Computed values

Formula; Case; Functional; Remark; Minimum energy thermochemically required for the reaction at 0 K [eV]
gas-phase dissociative ionization e⁻ + LaH(vinyl)2 → La(vinyl)2 + H⁺ + 2 e⁻; -; CCSD(T)//ωB97X-D3(BJ); not checked against measurements; 16.54
dissociative ionization of gaseous GaH(OH) to GaH⁺ + OH + 2e⁻ by electron impact; -; CCSD(T)//ωB97X-D3(BJ); not checked against measurements; 11.41
gas-phase ion-pair formation e⁻ + ZnMe2(SMe2) → ZnMe(SMe2)⁺ + CH3⁻ + e⁻; -; PBE0-D3(BJ)//ωB97X-D3(BJ); not checked against measurements; 8.09
F⁻ + SF5CF2⁺ ion-pair channel of gas-phase CF3SF5 under electron impact; parent molecule: trifluoromethylsulfur pentafluoride; r²SCAN-D4//ωB97X-D3(BJ); not checked against measurements; 11.00
the gas-phase dissociative ionization e⁻ + AlMe3(OH2) → AlMe3⁺ + H2O + 2 e⁻; -; PBE0-D3(BJ)//ωB97X-D3(BJ); not checked against measurements; 9.39
gas-phase dissociative electron attachment e⁻ + TaCl4(OPh) → TaCl3(OPh) + Cl⁻; -; r²SCAN-D4//ωB97X-D3(BJ); not checked against measurements; 0.46
dissociative electron attachment to gas-phase N2H4 yielding NH2⁻ + NH2; parent molecule: hydrazine; CCSD(T)//ωB97X-D3(BJ); not checked against measurements; 1.96
the gas-phase dissociative ionization e⁻ + NbF3Cl2 → NbF3Cl + Cl⁺ + 2 e⁻; -; ωB97M-V//ωB97X-D3(BJ); not checked against measurements; 16.33
gas-phase dissociative ionization e⁻ + Ga(CH2tBu)Cl2 → Ga(CH2tBu)Cl + Cl⁺ + 2 e⁻; -; PBE0-D3(BJ)//ωB97X-D3(BJ); not checked against measurements; 17.27
gas-phase EI fragmentation B(CF3)Cl2 + e⁻ → [B(CF3)Cl]⁺ + Cl + 2e⁻; -; r²SCAN-D4//ωB97X-D3(BJ); not checked against measurements; 13.41
OH⁻ formation from SiH(OH)3 by gas-phase DEA with loss of neutral SiH(OH)2; -; B2GP-PLYP-D3(BJ)//ωB97X-D3(BJ); not checked against measurements; 4.00
gas-phase dissociative electron attachment e⁻ + NiH(dmap) → Ni(dmap) + H⁻; dmap: 1-dimethylamino-2-propoxo; PBE0-D3(BJ)//ωB97X-D3(BJ); not checked against measurements; 2.22
O⁻ + TiF2⁺ ion-pair channel of gas-phase TiOF2 under electron impact; -; ωB97M-V//ωB97X-D3(BJ); "not checked against measurements; unsure, as CCSD(T) disagrees"; 12.88
F⁺ fragment ion production via e⁻ + RuF2(NH2) → RuF(NH2) + F⁺ + 2e⁻ in the gas phase; -; ωB97M-V//ωB97X-D3(BJ); "not checked against measurements; a ground state's spin is unsure"; 21.41
gas-phase dissociative electron attachment e⁻ + Rh(NH2)(chd) → Rh(NH2)⁻ + chd; chd: 1,3-cyclohexadiene; r²SCAN-D4//ωB97X-D3(BJ); not checked against measurements; 2.40
dissociative electron ionisation of isolated Ir(CO)(NO) (products: Ir(NO), CO⁺, 2 e⁻); -; ωB97M-V//ωB97X-D3(BJ); not checked against measurements; 16.55
dissociative electron ionisation of isolated WCl3(OH) (products: WCl3, OH⁺, 2 e⁻); -; CCSD(T)//ωB97X-D3(BJ); not checked against measurements; 17.04
gas-phase dissociative ionization e⁻ + AlMe2(NH3) → AlMe2 + NH3⁺ + 2 e⁻; -; CCSD(T)//ωB97X-D3(BJ); not checked against measurements; 11.01
I⁺ fragment ion production via e⁻ + CBrI3 → CBrI2 + I⁺ + 2e⁻ in the gas phase; -; r²SCAN-D4//ωB97X-D3(BJ); -; 11.75
gas-phase dissociative attachment (e + Ta(NH2)3 → NH2 + Ta(NH2)2⁻); -; ωB97M-V//ωB97X-D3(BJ); not checked against measurements; 4.04
gas-phase dissociative electron attachment e⁻ + Ru(EtCp)(CO) → Ru(EtCp)⁻ + CO; -; r²SCAN-D4//ωB97X-D3(BJ); "not checked against measurements; a ground state's spin is unsure"; 2.19
gas-phase ion-pair formation e⁻ + Hf(NH2)3(NMe2) → Hf(NH2)3⁺ + NMe2⁻ + e⁻; -; PBE0-D3(BJ)//ωB97X-D3(BJ); not checked against measurements; 9.26
F⁻ + AsOF2⁺ ion-pair channel of gas-phase AsOF3 under electron impact; -; r²SCAN-D4//ωB97X-D3(BJ); not checked against measurements; 11.95
gas-phase dissociative attachment (e + CrO2(OH)2 → OH + CrO2(OH)⁻); -; PBE0-D3(BJ)//ωB97X-D3(BJ); "not checked against measurements; the double hybrid and the other functionals disagree"; 0.60